First-principles data

Within r²SCAN, a Ga atom (bonded to 4 O; 3.44 Å from the defect) at an O vacancy (charge 0; the missing O was bonded to 2 In and 1 Ga; nearest metals Ga at 1.5 Å, In at 1.8 Å, In at 2.4 Å, Zn at 3.2 Å and Zn at 3.2 Å) in amorphous InGaZnO4 cooled from the melt at 3 K/ps (remark: such values missed their lab check; a learned potential made the glass; the sign means little, as η is near 1) is found to have a ⁷¹Ga quadrupole coupling C_Q (eQV_zz/h) of 15.4 MHz and an EFG tensor asymmetry of 0.99. A Ga atom (bonded to 4 O; 2.76 Å from the defect) at interstitial H (charge -1; as a hydroxyl; nearest metals Ga at 2.3 Å, Ga at 2.8 Å, In at 2.9 Å, Zn at 2.9 Å and In at 3.3 Å) in amorphous phase of In-Ga-Zn-O with 2:2:1 cation stoichiometry was studied in LAK on r²SCAN geometries (remark: such values missed their lab check; a learned potential made the glass; metals trap two of the electrons, and in HSE06 such forms are almost never as stable as charge +1; includes a lasting rearrangement of the glass), where its ⁷¹Ga quadrupole coupling C_Q (eQV_zz/h) equals -14.9 MHz. A Ga atom (bonded to 4 O; 2.76 Å from the defect) at interstitial H (charge -1; as a hydroxyl; nearest metals Ga at 2.4 Å, Ga at 2.4 Å, Ga at 2.8 Å, Ga at 3.2 Å and Ga at 3.4 Å) in Ga2O3 in the amorphous phase was studied in HSE06 on r²SCAN geometries (remark: such values missed their lab check; a learned potential made the glass; metals trap two of the electrons, and in HSE06 such forms are almost never as stable as charge +1; includes a lasting rearrangement of the glass), where its ⁷¹Ga quadrupole coupling C_Q (eQV_zz/h) equals -7.2 MHz. A Ga atom (bonded to 5 O; 2.75 Å from the defect) at interstitial H (charge -1; as H on metal; nearest metals Ga at 1.6 Å, Zn at 2.1 Å, Ga at 2.7 Å, Ga at 3.1 Å and Ga at 3.2 Å) in amorphous phase of In-Ga-Zn-O with 1:2:1 cation stoichiometry was studied in r²SCAN (remark: such values missed their lab check; a learned potential made the glass; usually not the lowest form at this charge; includes a lasting rearrangement of the glass), where its ⁷¹Ga quadrupole coupling C_Q (eQV_zz/h) equals -15.7 MHz and its EFG tensor asymmetry equals 0.74. Within r²SCAN, a Ga atom (bonded to 5 O; to 4 O without the defect; 2.35 Å from the defect) at interstitial H (charge +1; as a hydroxyl; nearest metals Ga at 2.4 Å, Zn at 2.6 Å, In at 2.6 Å, Ga at 2.7 Å and Zn at 2.9 Å) in amorphous In-Ga-Zn oxide (In:Ga:Zn = 1:3:2) (remark: such values missed their lab check; a learned potential made the glass) is found to have a ⁷¹Ga quadrupole coupling C_Q (eQV_zz/h) of -12.4 MHz and an EFG tensor asymmetry of 0.82. A Ga atom (bonded to 4 O; 2.97 Å from the defect) at an O vacancy (charge +2; the missing O was bonded to 2 Ga and 1 Zn; nearest metals Ga at 2.0 Å, Zn at 2.4 Å, Ga at 2.9 Å, Ga at 3.0 Å and Ga at 3.1 Å) in amorphous Ga-Zn-O with Ga:Zn = 5:1 was studied in r²SCAN (remark: such values missed their lab check; a learned potential made the glass; includes a lasting rearrangement of the glass), where its ⁷¹Ga quadrupole coupling C_Q (eQV_zz/h) equals -18.0 MHz and its EFG tensor asymmetry equals 0.81. A Ga atom (bonded to 4 O; 2.87 Å from the defect) at an O vacancy holding two H (charge +2; as one H on metal and a hydroxyl; the missing O was bonded to 3 In; nearest metals In at 1.9 Å, In at 2.1 Å, In at 2.3 Å, In at 3.1 Å and Ga at 3.3 Å) in amorphous phase of In-Ga-Zn-O with 2:1:1 cation stoichiometry was studied in LAK on r²SCAN geometries (remark: such values missed their lab check; a learned potential made the glass), where its ⁷¹Ga quadrupole coupling C_Q (eQV_zz/h) equals 10.6 MHz.